DFT results

| compound | symmetry | theory | Hill-averaged shear modulus G<sub>H</sub> [GPa] | isotropic Young's modulus in the Voigt–Reuss–Hill (VRH) scheme [GPa] | second-order elastic constant C<sub>13</sub> [GPa] | second-order elastic constant C<sub>33</sub> [GPa] | second-order elastic constant C<sub>44</sub> [GPa] |
|---|---|---|---|---|---|---|---|
| Cu2ScAlO4 | P-3m1 | DFT-PBE | 54.48 | 145.4 | 94.67 | 434.6 | 26.75 |